Computed values

DFT-PBE predicts that a (111)-oriented film of Fe₃Ni (ca. 8 Å thick, outermost iron exchanged for platinum) has an average DOS within approximately ±0.2 eV of the Fermi level of 0.799 states/eV per atom, a spin polarization P close to the Fermi level of -50.73 % and a largest on-site spin moment of 2.767 Bohr magnetons.
DFT-r2SCAN predicts that WC-type NbN(11-20) surface (P-6m2, hexagonal) (film thickness 4.4 Å) has an E_vac − EF of 3.84 eV. In experiments on NbN (phase not stated), the work function is 3.92 eV.
DFT-PBEsol predicts that the (0001) surface of A-type Y2O3 (P-3m1) (11.8 Å film) has an ionisation energy of 6.40 eV.
DFT-PBEsol gives tetragonal Na₃Sn (I4/mmm, tetragonal) a volume per atom of 27.4 Å3/atom.
HSE03 predicts that WS2 (P63/mmc) has a computed Eg of 1.27 eV. As measured, WS2 (P63/mmc) has a band gap of 1.35 eV (2H, bulk).
CHGNet 0.3.0 (machine-learned potential) gives wurtzite ZnS(11-20) surface (P6₃mc, hexagonal) (film thickness 5.8 Å) a surface energy σ of 0.39 J m⁻².
DFT-r2SCAN gives orthorhombic PdNiSi(010) surface (Amm2, orthorhombic) (film thickness 5.6 Å) an average DOS within approximately ±0.2 eV of the Fermi level of 0.380 states/eV per atom.
DFT-HSE06 gives cubic Y₃LuNi₄Sb₄ (P-43m, cubic) (remark: doubtful: it includes the strain energy of another functional's geometry) a mixing enthalpy with respect to F-43m LuNiSb and F-43m YNiSb of 1.675 meV per atom.
AM05 predicts that a neutral Ba vacancy in BaPbSO6 (F-43m) (36-atom cell) (remark: doubtful: the average over energy may be far from the value at the Fermi level itself, and can even change the other way) has an average DOS within approximately ±0.4 eV of the Fermi level of 0.877 states/eV per atom.
DFT (LDA) gives a neutral Ga-on-Se antisite defect in a sheet of GaSe (32-atom simulation cell) (remark: doubtful) an electron affinity of 4.60 eV.
DFT-PBEsol gives the (111) surface of L12 MnNi3 (Pm-3m) (6.1 Å film) an average DOS within approximately ±0.2 eV of the Fermi level of 1.290 states/eV per atom, a spin polarization P close to the Fermi level of -35.91 % and a largest on-site spin moment of 3.417 Bohr magnetons.
SevenNet-l3i5 (machine-learned potential) predicts that rhombohedral ordered YSc₀.₅In₀.₅N₂ (R-3m, rhombohedral) has a c44 of 88.45 GPa, a Poisson's ratio (Voigt–Reuss–Hill average) of 0.269, a longitudinal wave velocity of the polycrystalline aggregate of 7.063 km/s, a vt (polycrystal) of 3.972 km/s and a Debye temperature ΘD from the average sound velocity of 552.5 K.
DFT-r2SCAN predicts that Ga substituting for In in tetragonal Pt₈In₂As (P4/mmm, tetragonal) (on 1 of 8 sublattice sites) has an average DOS within approximately ±0.4 eV of the Fermi level of 0.441 states/eV per atom.
DFT-r2SCAN predicts that a (110)-oriented film of TaC (ca. 8 Å thick, outermost tantalum exchanged for niobium) has an E_vac − EF of 4.00 eV.
DFT-PBEsol gives the (001) surface of rock-salt MgS (Fm-3m) (5.2 Å film) an electron affinity of 2.54 eV.
r²SCAN+rVV10 predicts that an ultrathin sheet of monoclinic MoReS₃Se (Pm, monoclinic) (2L) has an average DOS within approximately ±0.2 eV of the Fermi level of 0.510 states/eV per atom.
DFT-PBE gives a neutral vacant O site in modified-fluorite RuO₂ (24-atom simulation cell) an average DOS within approximately ±0.4 eV of the Fermi level of 0.597 states/eV per atom.
rVV10 gives trigonal SnWS₂TeSe (P3m1, trigonal) an average DOS within approximately ±0.4 eV of the Fermi level of 0.253 states/eV per atom.
DFT-PBEsol gives 211 MAX phase Ti₂AlC(11-20) surface (film thickness 4.6 Å) a mean nearest-neighbour distance of 2.202 Å, a film thickness measured between the outermost atomic centers of 2.907 Å and a minimum nearest-neighbour distance of 2.003 Å.
DFT-PBE gives Fe substituting for Ru in rhombohedral CaLa₂RuO₆ (R-3, rhombohedral) (on 1 of 4 sublattice sites) (remark: doubtful) a computed largest gap near EF of 0.290 eV.
DFT (LDA) gives monoclinic Sr₈H₈Br₇Cl (C2/m, monoclinic) (close dopant pair) (remark: doubtful: it includes the strain energy of another functional's geometry) an E_int of the pair (< 0 for attraction) of -0.020 eV.
DFT-PBE gives a (11-20)-oriented film of SrLa (roughly 8 angstroms thick) an average DOS within approximately ±0.2 eV of the Fermi level of 1.857 states/eV per atom.
rev-vdW-DF2 gives a sheet of α-MoO3 (Pnma) (1 layer) an electron affinity of 7.02 eV. Measurements on MoO3 (Pnma) find an electron affinity of 6.4 eV.
HSE06@PBE predicts that monoclinic AlInGa₄As₆(010) surface (Cm, monoclinic) (film thickness 12.2 Å) has an ionisation energy of 5.36 eV.
DFT-PBEsol gives the (10-10) surface of ZrGe (P63/mmc) (9.9 Å film) (remark: doubtful: it includes the strain energy of another functional's geometry) a surface energy σ of 1.33 J m⁻².
DFT (LDA) predicts that monoclinic ordered LaAu₃Sn₀.₅Si₀.₅Al (C2/m, monoclinic) has an average DOS within approximately ±0.4 eV of the Fermi level of 0.395 states/eV per atom.
DFT-r2SCAN predicts that a substitutional Sn impurity in cubic Co (Fm-3m, cubic) (on 1 of 27 sublattice sites) has an average DOS within approximately ±0.4 eV of the Fermi level of 0.748 states/eV per atom, a spin polarization P close to the Fermi level of -67.46 % and a largest on-site spin moment of 1.986 Bohr magnetons.
GFN1-xTB (tight binding) predicts that ScInGa2Al4P8 (Pm) has a volume per atom of 22.0 Å3/atom.
DFT-PBEsol predicts that InN (F-43m) has a Γ-point frequency of the computational cell's topmost phonon branch of 560.6 1/cm.
SevenNet-0 (machine-learned potential) gives In6SbAs4P (Cm) a bulk modulus B0 of 41 GPa.
rev-vdW-DF2 predicts that a neutral Mo vacancy in WMoSe2Te2 (P3m1) (24-atom cell, from the pure elements) has a formation enthalpy of 3.66 eV.
DFT-PBE predicts that the neutral O self-interstitial in monoclinic Li₄SbVO₆ (C2, monoclinic) (36-atom simulation cell) has a displacement d_max of the most displaced host atom of 0.930 Å.